First-principles data

* MgCuO3 [R-3], (0001) surface, 4.6 Å film: r2SCAN net spin moment 0.20 Bohr magnetons per atom
* sodium chromite [C2/m]: LDA highest spin magnetic moment among all atomic sites 2.889 μB
* Mn₃Pd₃Si₂Ge [P6̄]: WC (remark: doubtful: it includes the strain energy of another functional's geometry) E_mix (ref. MnPdGe and MnPdSi, both P6̄2m) -6.887 meV atom⁻¹
* MgCdZn2Si2O8 [C2/m]: PBE+D3(BJ) (remark: doubtful: it includes the strain energy of another functional's geometry) E_mix (ref. MgZnSiO₄ and CdZnSiO₄, both Imma) 18.16 meV atom⁻¹